compound, space group, theory, "theoretical band gap by G0W0, before the exciton [eV]"
orthorhombic InMg2AgS4, Pmn21, "G0W0 from r2SCAN, before the exciton", 3.33
tetragonal GaKTe2, I-42d, "G0W0 from r2SCAN, before the exciton", 2.53
orthorhombic MgGeN2, Pna21, "G0W0 from r2SCAN, before the exciton", 4.67
orthorhombic AsPO5, P212121, "G0W0 from r2SCAN, before the exciton", 5.91
Zn2Ti3O8, P63mc, "G0W0 from r2SCAN, before the exciton", 4.43
barium tetragermanate-type BaSi4O9, P321, "G0W0 from r2SCAN, before the exciton", 7.88
tetragonal PaLuO4, P4/mmm, "G0W0 from r2SCAN, before the exciton", 4.99
monoclinic Al4CdSb4S, Cm, "G0W0 from r2SCAN, before the exciton", 2.06
orthorhombic Al2MgGeN4, Pmn21, "G0W0 from r2SCAN, before the exciton", 5.48
delafossite ScAgO2, R-3m, "G0W0 from r2SCAN, before the exciton", 3.74
tetragonal NaKO, P4/nmm, "G0W0 from r2SCAN, before the exciton", 4.83
monoclinic Nb2NaKO6, Pm, "G0W0 from r2SCAN, before the exciton", 3.64
tetragonal ZrSiO4, I41/amd, "G0W0 from r2SCAN, before the exciton", 7.35
CaRh2O4, Pnma, "G0W0 from r2SCAN, before the exciton", 2.24
monoclinic SrTeO4, P21/c, "G0W0 from r2SCAN, before the exciton", 5.40
Mg2HgZnS4, Pmn21, "G0W0 from r2SCAN, before the exciton", 3.35